With r2SCAN+rVV10, we obtain for the reaction Ru(EtCp)2 → C14H17Ru* + H* (by C-H scission, on the surface's metal atoms; Ru(EtCp)2 = bis(ethylcyclopentadienyl)ruthenium) at a full inhibitor layer of methanethiol (bound by MeSH → CH3S* + ½ H2; 6.2 per nm²), less one molecule per cell, on bare TiN(100) (1.78 nm² cell) a Bader charge of the reacting Ti atom at the transition state of 1.88 e, a Bader charge of the reacting C atom at the transition state of -0.32 e and a Bader charge of the reacting H atom at the transition state of -0.23 e.